Computed values

HSE06 predicts that the (110) surface of GaGe2Sb in I-42d, no. 122 (4.2 Å film) (remark: doubtful: it includes the strain energy of another functional's geometry) has a surface energy per unit area of 0.72 J m-2.
HSE06 gives Br substituting for Ru in FeSi-type RuSi in P213 (1 in 16) (remark: doubtful: it includes the strain energy of another functional's geometry) a substitution energy of 7.33 eV.
HISS gives a Nb substitutional on Pd (NbPd) in delta-Al3Pd2 in P-3m1, no. 164 (1 in 18) an average DOS within approximately ±0.4 eV of the Fermi level of 0.247 states/eV per atom.
r2SCAN+SOC predicts that the (110) surface of BiIn2Te in Cmcm, no. 63 (9.1 Å film) (remark: doubtful: it includes the strain energy of another functional's geometry) has a surface energy per unit area of 0.23 J m-2.
LDA+U gives the (001) surface of K2O4U in I4/mmm, no. 139 (19.8 Å film) a valence band maximum below the vacuum level of 4.22 eV.
LDA gives CrRu4V3 in Im-3m, no. 229 an average DOS within approximately ±0.4 eV of the Fermi level of 1.396 states/eV per atom, a spin polarisation near the Fermi level of 20.94 % and a largest on-site spin moment of 2.124 μB.
HSE06 gives NaAg3ZrSe4 in P-43m a formation enthalpy of -0.86 eV per atom.
HISS gives the (100) surface of Ga5As3Sb2 in I-4m2 (6.2 Å film) an E_vac − E_CBM of 4.59 eV.
EV93 gives an ultrathin sheet of PtSe4Zr in C2/m, no. 12 (1 layer) an E_vac − E_CBM of 4.17 eV.
HSE06 predicts that a Sc substitutional on Nb (ScNb) in η-CCr3Nb3 (1 in 12) has an average DOS within approximately ±0.4 eV of the Fermi level of 0.434 states/eV per atom.
DD-r2SCANH gives an Au substitutional on Ca (AuCa) in cubic CaO3Si perovskite in Pm-3m, no. 221 (1 in 8) a total spin magnetic moment of the cell of 1 μB and a largest on-site spin moment of 0.636 μB.
MS-PBEl predicts that a sheet of SnAsSe3 in P63mc (2 layers) has an E_vac − E_F of 4.97 eV.